Simulation summary

Q: What does r2SCAN give for the F(O)–La(Zr) complex in ordered Hf₀.₅Zr₀.₅O₂ [Pc] (0 charge state, polar o-phase, Hf and Zr ordered on alternate (001) planes, O site with O–Zr = 2.04–2.16 Å (×2) and O–Hf = 2.13 Å (×1)) (remark: such values missed their lab check, which had only other elements; the frozen core may make Hf's shifts 10 to 20% too large)?
A: The initial-state ΔBE(Hf 4f) vs. defect-free crystal (single atom at r = 2.9 Å from defect center) is 0.12 eV.

Q: What does r2SCAN give for Mg on Hf's site next to S on O's site in monoclinic HfO2 [P21/c] (charge 0, on the O site with 3 Hf at 2.04 to 2.14 Å) (remark: such values missed their lab check, which had only other elements)?
A: The initial-state ΔBE(Hf 4f) vs. defect-free crystal (single atom at r = 2.5 Å from defect center) is 0.04 eV, the initial-state ΔBE(Hf 4f) vs. defect-free crystal (single atom at r = 2.7 Å from defect center) is -0.04 eV and the initial-state ΔBE(Hf 4f) vs. defect-free crystal (single atom at r = 3.4 Å from defect center) is 0.12 eV.